| Crystal | Symmetry | System | Functional | Calculated smallest direct gap [eV] |
|---|---|---|---|---|
| rhombohedral ordered Ga₀.₆Al₀.₄P(112̄0) slab | R3m, rhombohedral | slab thickness = 5.8 Å | DFT (PBE) | 0.622 |